At the r2SCAN+rVV10 level, w-GaN ((0001) film, biaxial in-plane strain of +2%) shows a mean Z* of Ga normal to the c axis of 2.66 e, an average Born effective charge of Ga along the c axis of 2.78 e, a mean Z* of N normal to the c axis of -2.66 e and an average Born effective charge of N along the c axis of -2.78 e. At the optB88-vdW//rev-vdW-DF2 level, CH3CHCH2 adsorbed on Mo(321) (remark: the same calculation in rev-vdW-DF2 missed its lab check) shows an E_ads (negative if bound) of -1.67 eV and a reaction energy of formation from gaseous CH4 and gaseous H2 of 1.13 eV. According to RPBE//rev-vdW-DF2, the dissociation of adsorbed CH3C(CH3)N into adsorbed CH3C(CH2)N and H on Co(0001) (remark: not checked against measurements) has a reaction energy with each species adsorbed separately of 0.24 eV. According to LC-ωPBE-D3(BJ)/SMD//B3LYP-D4, Si–O bond cleavage in Si(OSiH3)(OH)F-OSiH3 (a cluster model of SiO2) by H3PO4 in aqueous solution (explicit solvation by 3 further H2O, 1 mol dm⁻³ etchant, by an associative mechanism) (remark: this method missed its lab check) has a ΔG of the reactant complex vs. separated reactants (25 °C) of 9.6 kJ mol⁻¹, a ΔG(INT1, adduct) at 25 °C relative to separated reactants of 36.6 kJ mol⁻¹, a relative free energy of the second transition structure (H transfer) at 25 °C, with the sum of the isolated reactants set to zero of 49.9 kJ mol⁻¹, a relative free energy at 25 °C of the adduct formed as the second intermediate, with the sum of the isolated reactants set to zero of 51.2 kJ mol⁻¹, a TS3 free energy vs. free reactants (Si-O bond rupture, 25 °C) of 54.9 kJ mol⁻¹ and a ΔG(separated reactants → product complex) at 25 °C of 29.3 kJ mol⁻¹. According to HSE06, N on O's site in ZnInGaO4 [R3m] (on the 3a site with 3 Ga neighbours at a mean 1.91 Å) (remark: not converged with the cell's size; a charge may not be stable; the host's gap may be too narrow; not checked against measurements) has a (0/+1) donor level above the valence band of 0.07 eV and a (0/+1) donor level below the conduction band of 2.96 eV. At the HSE06 + Boltzmann transport with a constant mean free path level, Ca1 Ge2 Pt2 [P4/nmm] (geometry optimized at the r²SCAN level) (remark: the same calculation in r2SCAN missed its lab check; the mean Hall coefficient's sign depends on the scattering that is assumed; so anisotropic that a polycrystal's value can lie far from the mean) shows an ordinary R_H at 295 K (H ∥ a, low-field limit, negative if electron-like) of 1.39 ×10⁻¹⁰ m³/C, an ordinary part of the weak-field Hall coefficient at 295 K for H//c (R_H < 0 if electron-like) of 0.308 ×10⁻¹⁰ m³/C and an ordinary R_H at 295 K (low-field limit, directional average, negative if electron-like) of 1.03 ×10⁻¹⁰ m³/C. At the LDA level, rock salt Al0.75Sc0.25N with Gd on 4.17% of the cation sites (stress-free, one quasi-random Al34Sc12Gd2N48 cell) (remark: the same calculation in HSE06 missed its lab check; 4f levels left out) shows a computed band-gap energy (counting any defect levels) of 1.1 eV. At the r2SCAN+rVV10 level, the etch step (*O)Si(OH)3 + H2O(g) → *OH + Si(OH)4(g) (H2O breaking the last Si-O back bond, with a neighbouring group of the surface as the proton's relay; once the site has reacted with 1 H2O) on OH-terminated α-quartz SiO2(0001) (geminal silanols, 9.7 OH/nm²) (in-plane cell area of 1.44 nm²) shows a Si-O distance at the transition state (a bond that the reaction forms) of 1.74 Å, a O-H distance at the transition state (a bond that the reaction forms, shorter of two) of 1.07 Å, a O-H distance at the transition state (a bond that the reaction forms, longer of two) of 1.48 Å, a O-H distance at the transition state (a bond that the reaction breaks, shorter of two) of 1.06 Å, a O-H distance at the transition state (a bond that the reaction breaks, longer of two) of 1.42 Å and a scissile Si–O bond length in the transition structure of 1.85 Å.